BaHfO2S (P4/mmm) | PBEsol (remark: doubtful) | reciprocal of the direction-averaged inverse hole effective mass: 1.583 m₀